Compound & Symmetry & Theory & Result \\
\hline
CrMn$_{3}$Te$_{6}$(2$\bar{1}$$\bar{1}$2) surface & P$\bar{3}$1c & DFT (r2SCAN) & WF 5.03 eV \\
HfGeS & P4/nmm & DFT (r2SCAN) & magnetic moment 0.00 μB per atom \\